First-principles data

Within DFT (r2SCAN), TaC (space group Fm-3m, no. 225) (in tension along [100], other stresses relaxed) (remark: past the first instability in r2SCAN) is found to have a Ta-C bond length (most elongated bond of this type) under a tensile strain of 7.5% of 2.398 Å, a Ta-C bond length (most elongated bond of this type) under a tensile strain of 10% of 2.454 Å, a Ta-C bond length (most elongated bond of this type) under a tensile strain of 12.5% of 2.510 Å, a Ta-C bond length (most elongated bond of this type) under a tensile strain of 15% of 2.565 Å, a Ta-C bond length (most elongated bond of this type) under a tensile strain of 17.5% of 2.621 Å and a Ta-C bond length (most elongated bond of this type) under a tensile strain of 20% of 2.677 Å.